Simulation summary

ferroelectric perovskite CdTiO₃ (Pna2₁)
functional: MACE-MPA-0 (machine-learned potential)
formation energy from the elements: -2.4 eV atom⁻¹
experiment: CdTiO3 (α): formation enthalpy = -294.42 kcal/mol (298 K)

FeSi-type PtAl, +0.5% uniaxial strain parallel to [110]
functional: r²SCAN+SOC
atomic volume: 15 Å^3/atom

Cs₃Cl₂Br (P6̄m2)
functional: PET-OMat-S (machine-learned potential)
lowest zone-center optical phonon frequency (negative if imaginary): 27.94 1/cm

Y₂PbSi (yttrium lead silicide) (Amm2), cell parameters taken from Y₂SiGe
functional: DFT (PBEsol)
speed of sound (shear waves, polycrystal): 2.785 km s⁻¹
Debye temperature from elastic constants: 332.9 K

Li₂Ba₂BiSb (lithium barium bismuth antimonide) (Imma), biaxial ε_∥ = -1%, (001) plane
functional: HSE06 hybrid DFT
longest Bi–neighbour distance in the first coordination sphere: 2.978 Å
lattice strain Δd/d_0 of the (001) planes: 0.877 %

Ca₂Au₄Zn₃Ga intermetallic (P4̄m2), -4.5% strain along the [110] axis, no transverse cell relaxation
functional: r2SCAN meta-GGA
remark: doubtful
DOS near E_F (about ±0.2 eV): 0.384 states/eV per atom

ScNi₂B₂C (I4/mmm)
functional: DFT (PBEsol)
formation energy from the elements: -0.5 eV atom⁻¹

Ni₇Pd₂ intermetallic (P6̄2m)
functional: PBEsol+SOC
net magnetic moment μ: 0.6 μ_B/atom

AgCu5P (P4/mmm), -1.2% biaxial strain in the (100) plane
functional: r2SCAN meta-GGA
DOS near E_F (about ±0.2 eV): 0.303 states/eV per atom
E_strain: 2.053 meV/atom
mean in-plane stress (negative in compression): -2.132 GPa

TaVAl₆ intermetallic (P4/mmm)
functional: r2SCAN meta-GGA
atomic volume: 15 Å^3/atom

Pb₅CdSe₃S₃ (P4/mmm)
functional: rev-vdW-DF2
remark: doubtful: the gap is so narrow that the bands may be inverted
average electron effective mass: 0.21 m₀

dehydroxylated pyrophyllite (Al₂Si₄O₁₁)
functional: vdW-DF2
remark: doubtful: it includes the strain energy of another functional's geometry
formation energy from the elements: -3.0 eV atom⁻¹

ScAs (scandium arsenide) (P6₃/mmc)
functional: DFT (PBEsol)
bulk elastic modulus: 91 GPa

MgHgBeS₃ (magnesium mercury beryllium sulfide) (P3m1)
functional: PET-MAD-S 1.6+D3(BJ) (machine-learned potential)
bulk elastic modulus: 65 GPa

Ti2MnFeCu2Al2 (P-4m2)
functional: MACE-MPA-0 (machine-learned potential)
remark: without LO-TO splitting
ω_max(Γ): 302 1/cm

TaPt (Pm-3m)
functional: SCAN
DOS near E_F (about ±0.2 eV): 1.234 states/eV per atom
average v_F: 5.023 10⁵ m/s